Calculated properties

rock salt ScN (Fm$\bar{3}$m) / r²SCAN / effective mass of electrons: 0.25 m0
Na4CdAs2 (R-3m) / r²SCAN / effective mass of electrons: 0.19 m0
Ge$_3$Te$_2$Br$_2$ (R$\bar{3}$m) / r2SCAN+rVV10 / effective mass of electrons: 0.41 m0
PbLi$_2$GeS$_4$ (I$\bar{4}$2m) / r²SCAN / effective mass of electrons: 0.47 m0
CrKTe$_2$ (R$\bar{3}$m) / r²SCAN / effective mass of electrons: 0.41 m0
SnO (Iba2) / r²SCAN / effective mass of electrons: 0.51 m0
Mg$_5$SiSb$_2$ (R$\bar{3}$m) / r2SCAN+rVV10 / effective mass of electrons: 0.23 m0
Sn$_2$Ca$_2$S$_3$I$_2$ (P$\bar{3}$m1) / r²SCAN / effective mass of electrons: 0.45 m0
Ga$_4$In$_2$O$_9$ (P$\bar{3}$c1) / r²SCAN / effective mass of electrons: 0.23 m0
β-SbBr$_3$ / r2SCAN+D3 / effective mass of electrons: 1.07 m0
Ba2HgTeO6 (I4/m) / r2SCAN+rVV10 / effective mass of electrons: 0.37 m0
Pb$_3$O$_4$ (Pbam) / r²SCAN / effective mass of electrons: 0.62 m0
AlSbO$_4$ (Cmmm) / r²SCAN / effective mass of electrons: 0.33 m0
Cs3TlCl4 (Pm-3m) / r²SCAN / effective mass of electrons: 0.85 m0
TeO3 (R-3c) / r2SCAN+rVV10 / effective mass of electrons: 0.52 m0
PtSe$_2$ (P6$_3$mc) / r2SCAN+rVV10 / effective mass of electrons: 0.23 m0
LiGe$_2$BrCl$_2$ (P$\bar{3}$m1) / r2SCAN+D4 / effective mass of electrons: 0.07 m0
KTlSe$_2$H$_2$ (I4/m) / r²SCAN / effective mass of electrons: 0.28 m0
Cs2TlAlH6 (Fm-3m) / r²SCAN / effective mass of electrons: 0.55 m0
MnAl2Te4 (I-4) / r2SCAN+rVV10 / effective mass of electrons: 1.49 m0
ZrCdBr$_6$ (P$\bar{3}$1c) / r2SCAN+D4 / effective mass of electrons: 2.33 m0
NaGeP (P6$_3$mc) / GGA-PBE / effective mass of electrons: 0.28 m0
TaSbO$_4$ (C2/c) / r²SCAN / effective mass of electrons: 0.57 m0
CrAcS$_3$ (Imma) / r2SCAN+rVV10 / effective mass of electrons: 0.56 m0